Computed values

Compound, System, Method, Remark, ¹¹⁵In C_Q [MHz]
"InGaZnO₄ (amorphous, low density, 4.75 g/cm³)", "In atom (bonded to 5 O and 1 H; to 6 O without the defect; 1.88 Å from the defect) at an O vacancy holding two H (charge 0; as two H on metals; the missing O was bonded to 1 In and 3 Zn; nearest metals Zn at 1.9 Å, In at 2.0 Å, Zn at 2.1 Å, Zn at 2.9 Å and Zn at 3.1 Å)", LAK on r2SCAN geometries, "such values missed their lab check, which had only other elements; a learned potential made the glass", -147